Calculated properties

crystal	symmetry	system	method	remark	interstitial I–vacancy binding energy without zero-point correction (positive = attractive) [eV]	trapping energy of interstitial iodine at the vacancy (positive if trapping is favourable, including r2SCAN zero-point energy) [eV]
TiAlN2	I41/amd, No. 141	I bound to the N vacancy, I, neighbours: 3×Al, 3×Ti, 10×N	RPBE on rescaled r²SCAN geometries	not checked against measurements; the small cell strains the interstitial, raising its energy; the small cell strains the trapped impurity, raising its energy	5.22	5.21